| formula | symmetry | system | theory | result |
|---|---|---|---|---|
| YCoHfN3 | Pnma | - | DFT (r2SCAN) | maximum local magnetic moment 1.74 μ_B; volume magnetization μ$_{0M}$ 0.00 T; E(lowest non-FM order) − E(FM) -154 meV per magnetic atom |
| Ti2Ni3Bi3 | Cm | - | r²SCAN+rVV10 | ΔE$_{f}$ -0.2 eV per atom |
| CuSiO$_{3}$ | Pmma, #51 | u: 8.6, double counting: following, bands: pbesol, kelvin: 600 | PBEsol+DMFT at 600 K with U = 8.6 eV | magnetic-ion contribution to the states at the poorer edge of the DMFT gap (0 if there is no gap or a wide band sets it) 54 % |
| NH$_{4}$Mo$_{2}$F$_{13}$ | C2, #5 | - | r²SCAN+rVV10 | V/N 11 Å³/atom |
| Rb2SrBeH6 | P-1 | - | DFT (r2SCAN) | V/N 16 Å³/atom |
| Mn$_{8}$Si | R$\bar{3}$, #148 | - | DFT (r2SCAN) | magnetic moment 0.4 μ_B/atom |
| NdCuO3 | Pnma | - | r²SCAN+U | K$_{0}$ 119 GPa |
| Ag$_{3}$KSe$_{2}$ | C2/m, #12 | - | r²SCAN+rVV10 | density 6.15 g/cm^3; formation energy with respect to competing phases -4 meV per atom; cohesion energy 3.14 eV per atom |
| HfScYSe$_{5}$ | Pnma, #62 | - | a learned potential, on a structure that the potential relaxed and DFT didn't | volume of the MLFF-optimized structure without DFT optimization 23.83 Å³/atom; E$_{f}$ (MLIP energy and geometry, not DFT-relaxed) -1.813 eV per atom; MLIP energy above competing phases (MLIP-relaxed structure, no DFT relaxation) 65 meV per atom |
| MoZn$_{2}$O$_{5}$ | P2$_{1}$/m, #11 | - | DFT (r2SCAN) | V/N 14 Å³/atom |
| V$_{3}$Li$_{2}$O$_{5}$ | C2/m, #12 | - | r²SCAN+U | maximum local magnetic moment 1.79 μ_B; volume magnetization μ$_{0M}$ 0.00 T; magnitude of the spin polarisation P at the Fermi energy 0.00 %; E(lowest non-FM order) − E(FM) -140 meV per magnetic atom |
| Ga$_{2}$ScNiS$_{5}$ | R3m, #160 | - | PBEsol+DMFT at 600 K with a fixed double counting, paramagnetic | ratio of the DMFT effective mass to the band mass 4.17; γ per formula unit (DMFT) 18.3 mJ/(mol K²); maximum persistent local moment μ$_{loc}$ (one Cartesian component, paramagnetic DMFT) 0.70 μ_B |
| Zr$_{2}$CuO$_{5}$ | P2$_{1}$, #4 | - | DFT (r2SCAN) | maximum local magnetic moment 0.59 μ_B; volume magnetization μ$_{0M}$ 0.00 T; E(lowest non-FM order) − E(FM) -57.9 meV per magnetic atom |
| NiB$_{3}$ | P$\bar{1}$, #2 | - | DFT (r2SCAN) | V/N 8 Å³/atom |
| BaZrNbSe5 | C2/m | - | r²SCAN+rVV10 | density 5.33 g/cm^3; formation energy with respect to competing phases 43 meV per atom; cohesion energy 5.12 eV per atom; total density of states (TDOS) at E$_{F}$ 0.09 per eV per atom |
| Mn2Au3Si | P21/m | - | DFT (r2SCAN) | density 11.54 g/cm^3; formation energy with respect to competing phases 47 meV per atom; cohesion energy 3.80 eV per atom; total density of states (TDOS) at E$_{F}$ 0.24 per eV per atom |